Computed values

rVV10 gives GaSbTe$_{3}$ (space group No. 11) a calculated E$_{g}$ of 0.00 eV.

GGA-PBEsol gives Rb4Hg2O (space group C2/m) a ΔH$_{f}$ of -0.51 eV atom⁻¹.

GGA-PBEsol predicts that a (110)-oriented ordered Mg$_{0.5}$Zn$_{0.5}$S surface (space group No. 122) (7.8 Å thick film) has a surface energy σ of 0.57 J/m2.

BEEF-vdW predicts that Al$_{4}$InNi$_{8}$SnY$_{2}$ (space group No. 12) has a ΔH$_{f}$ of -0.41 eV atom⁻¹.